DFT results

According to DFT-PBEsol, tetragonal LaBiO2Te [I4mm, tetragonal] has a lowest zone-centre optic mode frequency (negative when imaginary) of 54.43 cm-1.
At the r2SCAN+D4 level, KBiTe2 [R-3m] shows an E_form of -0.72 eV atom⁻¹.
According to rSCAN, cubic Nb3Al2C [P4132, cubic] has a calculated energy gap between occupied and unoccupied states of 0.000 eV.
At the r2SCAN+D3(BJ)-ATM level, S on the Se site in hexagonal TiSe (titanium monoselenide) [P-6m2, hexagonal] (site fraction 1/18) shows a density of states within about 0.4 eV of the Fermi energy of 0.308 states/eV per atom.
According to hybrid DFT (HSE06), a (11-20)-oriented surface of rhombohedral KNCO [R3m, rhombohedral] (film thickness 12.5 Å) has a calculated band-gap energy of 5.50 eV.
At the DFT-PBEsol level, Cl substituting for Se (site 2 of 2) in Y5SbSe4 [C2/m] (1 in 20) shows a density of states within about 0.4 eV of the Fermi energy of 0.483 states/eV per atom.
According to r2SCAN+D3(BJ)-ATM, a neutral Al vacancy (site 1 of 2) in orthorhombic Nb12MoAl3 [Pmmm, orthorhombic] (32-atom supercell, elemental reference states) has an energy of formation of 4.45 eV.
According to hybrid DFT (HSE06), BaAu11Zn [P-1] has a density of states within about 0.4 eV of the Fermi energy of 0.240 states/eV per atom.
According to hybrid DFT (HSE06), triclinic Na6Ca3Ge3Se2Br16 [P1, triclinic] (middle dopant pair) has a calculated widest DOS gap near the Fermi level E_F of 2.476 eV, a calculated energy gap between occupied and unoccupied states of 2.476 eV and a pair interaction energy (negative = attractive) of -1.429 eV.
At the PBEsol+DMFT level, a (110)-oriented surface of tetragonal Hf3MnIr2 [P4/mmm, tetragonal] (film thickness 6.9 Å) shows a long-time d-shell moment in the paramagnet (maximum over sites) of 3.291 μB and a maximum instantaneous local moment of a d shell of 3.486 μB.
At the hybrid DFT (HSE06) level, a neutral Pd vacancy (6-fold site) in Ca2Pd3Sb2 [C2/m] (28-atom cell, from the pure elements) (remark: doubtful: it includes the strain energy of another functional's geometry) shows an energy of formation of 1.59 eV.
At the DFT (r2SCAN) level, a neutral F vacancy (next to 1 Cr) in orthorhombic Ag2CrGaF8 [Cmmm, orthorhombic] (24 atoms/cell) shows a calculated widest DOS gap near the Fermi level E_F of 0.534 eV and a calculated energy gap between occupied and unoccupied states of 0.428 eV.
At the EV93 level, a (10-10)-oriented surface of trigonal Fe5Si [P-3m1, trigonal] (film thickness 10.2 Å) shows a net spin moment of 1.88 μB/atom.
At the MACE-MPA-0 (machine-learned potential) level, Sc5PS4 [Immm] shows a bulk elastic modulus of 100 GPa.
At the DFT (r2SCAN) level, tetragonal VCr2Mn [I4/mmm, tetragonal] shows a density of states within about 0.2 eV of the Fermi energy of 0.547 states/eV per atom.
At the hybrid DFT (HSE06) level, the (100) surface of CaNiSi3 [I4mm] (4.0 Å film) shows a calculated band-gap energy of 0.00 eV.